DFT results

LDA gives orthorhombic Ta2CN (Amm2, orthorhombic) (remark: doubtful: it includes the strain energy of another functional's geometry) a formation energy per atom of -1.0 eV/atom.
PBEsol predicts that cubic Y3AlN (Pm-3m, cubic) has a formation energy per atom of -1.0 eV/atom.
HSE06+D3(BJ) gives rhombohedral CdNSe3 (R-3, rhombohedral) a formation energy per atom of 0.2 eV/atom.
r2SCAN predicts that BaMg3Te4 (Pm-3m) has a formation energy per atom of -1.0 eV/atom.
r2SCAN gives tetragonal ZrRu4Ga3 (P4/mmm, tetragonal) a formation energy per atom of -0.5 eV/atom.
HSE06 gives tetragonal YGaSi2 (P4/mmm, tetragonal) a formation energy per atom of -0.3 eV/atom.
SCAN predicts that monoclinic In4PN2Sb (Pm, monoclinic) (remark: doubtful: it includes the strain energy of another functional's geometry) has a formation energy per atom of 0.0 eV/atom.
r2SCAN gives tetragonal V3Mo2 (I4/mmm, tetragonal) a formation energy per atom of -0.1 eV/atom.
HSE06 gives rhombohedral CaPtH2 (R-3m, rhombohedral) a formation energy per atom of -0.6 eV/atom.
MS1 predicts that trigonal ordered Ga0.5Al1.5NSb (P3m1, trigonal) (remark: doubtful: it relaxed to a cell whose proportions differ from the given one's by over 8%) has a formation energy per atom of -0.3 eV/atom.
PBEsol predicts that Li2LaLuTe4 (P2/m) has a formation energy per atom of -1.3 eV/atom.
r2SCAN+D3(BJ)-ATM predicts that trigonal ZnIr2Sn2 (P-3m1, trigonal) has a formation energy per atom of -0.2 eV/atom.
optPBE-vdW gives trigonal ordered Hf0.5Ti0.5SnC2 (P3m1, trigonal) a formation energy per atom of 0.2 eV/atom.
vdW-DF2 gives monoclinic Na2LiAg2AuC6 (C2, monoclinic) a formation energy per atom of 0.0 eV/atom.
PBEsol gives monoclinic ordered SrGaAlTe0.5S3.5 (Cm, monoclinic) a formation energy per atom of -1.3 eV/atom.
r2SCAN-L predicts that rhombohedral Pd3S2 (R32, rhombohedral) has a formation energy per atom of -0.3 eV/atom.
r2SCAN gives orthorhombic ordered Hf0.5Zr0.25Ti0.25N (Cmmm, orthorhombic) a formation energy per atom of -2.0 eV/atom.
HSE06 predicts that LaAuO3 (Ama2) has a formation energy per atom of -1.9 eV/atom.
MS2 gives Cs2Te5 (C2/m) (remark: doubtful: it includes the strain energy of another functional's geometry) a formation energy per atom of -0.6 eV/atom.
SevenNet-0 (machine-learned potential) gives orthorhombic ordered EuS0.25Se0.5Te0.25 (Cmmm, orthorhombic) a formation energy per atom of -2.0 eV/atom.
PBEsol gives SrLaPt2Ga2 (P-3m1) a formation energy per atom of -0.9 eV/atom.
LDA predicts that tetragonal SrLaCo2N2 (P-4m2, tetragonal) (remark: doubtful: it includes the strain energy of another functional's geometry) has a formation energy per atom of -0.9 eV/atom.
PBEsol predicts that trigonal TiSi3C4 (P3m1, trigonal) has a formation energy per atom of -0.2 eV/atom.
PBEsol+D3 gives rhombohedral Mg2PH (R-3m, rhombohedral) (remark: doubtful: it includes the strain energy of another functional's geometry) a formation energy per atom of -0.4 eV/atom.
r2SCAN gives trigonal Mg2Rh (P-3m1, trigonal) a formation energy per atom of -0.4 eV/atom.
PBEsol gives trigonal SrLaPt2P2 (P-3m1, trigonal) a formation energy per atom of -1.3 eV/atom.
LDA predicts that Zn2GeSiP4 (I-4) has a formation energy per atom of -0.3 eV/atom.
HSE06 predicts that orthorhombic Fe6MnPdB4 (Amm2, orthorhombic) has a formation energy per atom of -0.1 eV/atom.
PET-OMat-S (machine-learned potential) gives Mg2In (Immm) a formation energy per atom of -0.1 eV/atom.
PET-MAD-S 1.6 (machine-learned potential) gives LaSF (P-6m2) a formation energy per atom of -3.4 eV/atom.
BLYP+D3(BJ) predicts that ZnSiN2 (R3m) has a formation energy per atom of -0.8 eV/atom.
PBEsol predicts that tetragonal ordered SrMo0.5W0.5O4 (I-4, tetragonal) has a formation energy per atom of -2.7 eV/atom.